Calculated properties

Formula & System & Method & Remark & E_act vs. separately adsorbed reactants [eV] \\
\hline
the reaction Ru(chd)(CO)3* + O* → Ru(chd)(CO)2* + CO2* on Ru(0001) precovered with 7.5 O per nm² & 1.59 nm² cell, chd: 1,3-cyclohexadiene & rev-vdW-DF2 & this method missed its lab check on clean surfaces' barriers; the barrier may be too low, as DFT didn't follow the whole path; DFT didn't follow the whole path & 2.10 \\
surface reaction MoO2I2(ads) + BH2(ads) → MoO2I(ads) + BH2I(ads) on Mo(321) & - & rev-vdW-DF2 & this method missed its lab check; only an estimate, as no saddle converged & 1.54 \\
surface step CHCCCH2CHC* + O* → CHCCCHCHC* + OH* on the (211) face of rhodium & - & r2SCAN+rVV10//rev-vdW-DF2 & the same calculation in rev-vdW-DF2 missed its lab check; the slab's lower magnetic state isn't used & 1.26 \\
reaction acac* + HI* → Hacac* + I* on Ni(111) & Hacac: acetylacetone (enol), acac: acetylacetonate & rev-vdW-DF2 & this method missed its lab check & 0.09 \\
surface step Ir(CH2CHCH2)3* + H* → Ir(CH2CHCH2)2* + CH3CHCH2* on the (211) face of iridium & - & optB88-vdW//rev-vdW-DF2 & the same calculation in rev-vdW-DF2 missed its lab check; a much lower path may exist; only an estimate, as no saddle converged & 1.72 \\
step in which adsorbed Al(CH3)2 and adsorbed TaF5 react to give adsorbed Al(CH3)2F and adsorbed TaF4 on Al-terminated Al3Ta(110) & - & optB88-vdW//rev-vdW-DF2 & the same calculation in rev-vdW-DF2 missed its lab check & 0.06 \\
the reaction Al(CH3)2BrCl* + TiBr3* → Ti(CH3)Br3* + Al(CH3)BrCl* on Al-terminated Al3Ti(110) & - & optB88-vdW//rev-vdW-DF2 & the same calculation in rev-vdW-DF2 missed its lab check; the program warned about an electronic state; the saddle is only one stage's, and another may be higher; DFT didn't follow the whole path & 0.90 \\
reaction SiI* + H* → HI* + Si* on Co/Si-terminated CoSi(100) & - & RPBE//rev-vdW-DF2 & the saddle is mainly another motion than the bond's breaking & 1.14 \\